| formula | symmetry | case | method | result |
|---|---|---|---|---|
| BaAl2S2Se2 | Cccm | - | DD-r²SCANH | computed bandgap energy 5.01 eV |
| tetragonal Eu3BaH4Cl4 | I4mm | - | PBEsol | heat of formation -1.61 eV per atom |
| ScTiCo8Au2 | P-4m2 | - | PBEsol | V/N 12.6 Å³/atom |
| Zr4PtCu | P4/mmm | neutral Pt-on-Zr antisite (14-fold site), 24-atom cell, from the pure elements | SevenNet-0 (machine-learned potential) | ΔEf -0.39 eV |
| Ni3Sr2 | - | slab model of the (110) surface, about 9 Å thick, with Ca for the outermost Sr | HSE06 | WF 3.09 eV |
| B2 PdAl | Pm-3m | - | SCAN | mean density of states in a window of roughly ±0.4 eV centred on EF 0.303 states/eV per atom |
| In4AlP2Sb3 | Imm2 | - | PBEsol | lowest zone-center optical phonon frequency (negative if imaginary) 29.92 cm-1 |
| trigonal Zn2MgN2 | P-3m1 | (10-11) surface plane, 5.1 Å film | PBEsol | electron affinity (EA) 3.56 eV |